Ca8Pd2Ag (Cm) / r²SCAN (remark: elastically unstable) / elastic constant C44: 6.1 GPa / elastic constant C55: 9.8 GPa / elastic constant C66: 1.7 GPa / elastic constant C15: -4.7 GPa / elastic constant C25: 0.8 GPa / elastic constant C35: 4.7 GPa
Ca3Al2Ge4 (C2/m) / r²SCAN / Ca-3d N(E_F) per eV per Ca atom: 0.21 / Al-3p N(E_F) per eV per Al atom: 0.11 / Ge-4s N(E_F) per eV per Ge atom: 0.013 / Ge-4p N(E_F) per eV per Ge atom: 0.54
Ru2TaSn (I4/mmm) / r²SCAN / elastic constant C11: 360 GPa / elastic constant C12: 189 GPa / elastic constant C13: 183 GPa / elastic constant C33: 369 GPa / elastic constant C44: 105 GPa / elastic constant C66: 161 GPa
Hf2ZrIr2In3 (Amm2) / r²SCAN / interband ε_2 averaged over 800–2500 nm: 41
Ti2RuPt (Cmcm) / r²SCAN / 3d-projected electron count per Ti site in the occupied bands: 2.8 / centroid of the occupied Ti 3d PDOS (E_F = 0): -2.57 eV / 4d-projected electron count per Ru site in the occupied bands: 7.4 / centroid of the occupied Ru 4d PDOS (E_F = 0): -2.82 eV / 5d-projected electron count per Pt site in the occupied bands: 8.8 / centroid of the occupied Pt 5d PDOS (E_F = 0): -4.50 eV
CaAgSn2 (Cmcm) / r²SCAN / Bader partial charge averaged over Ca sites: 1.44 e / Bader partial charge averaged over Ag sites: -0.63 e / Bader partial charge averaged over Sn sites: -0.40 e
Ba2Pd2Bi3 (Cmcm) / r2SCAN+rVV10 / interband ε_2 averaged over 800–2500 nm: 27
Ba3Bi2F12 (P1) / HSE / calculated energy gap: 6.8 eV
Sr2CuGa7 (P-4m2) / r²SCAN / ε_2^inter(3 eV): 18 / ε_2^inter(5 eV): 6.5
C24H20FeN10O2 (P-1) / r2SCAN+rVV10 / 2p-projected electron count per N site in the occupied bands: 3.4 / occupied N 2p band centre relative to the VBM: -5.24 eV / 1s-projected electron count per H site in the occupied bands: 0.6 / occupied H 1s band centre relative to the VBM: -7.70 eV
LaPdAu4 (P-6m2) / r²SCAN / atomic volume: 20 A^3/atom
CrRu6Al5 (Cmmm) / r²SCAN / formation enthalpy: -0.6 eV per atom
MgPdSi (P2_1/c) / r²SCAN / Pd-4d N(E_F) per eV per Pd atom: 0.14 / Si-3p N(E_F) per eV per Si atom: 0.35
HoNiAl2 (Cmcm) / r²SCAN / Ho-5d N(E_F) per eV per Ho atom: 0.60 / Ni-3d N(E_F) per eV per Ni atom: 0.25 / Al-3p N(E_F) per eV per Al atom: 0.27
NaAgTiCl6 (P312) / r2SCAN+rVV10 / principal component of the electric field gradient at the titanium site: -0.28 ×10²¹ V/m² / titanium electric field gradient (EFG) asymmetry parameter: 0.00 / magnitude of C_Q(Ti): 1.68 MHz / highest-frequency Ti NQR line: 0.360 MHz / principal component of the electric field gradient at the chlorine site: 7.97 ×10²¹ V/m² / chlorine electric field gradient (EFG) asymmetry parameter: 0.78
Ag3Zn2Ga2 (C2/m) / r²SCAN / absorption cross section per unit volume of a small sphere in water from 400 to 700 nm: 8.7 μm²/μm³ / absorption cross section per unit volume of a small sphere in water from 700 to 1350 nm: 2.5 μm²/μm³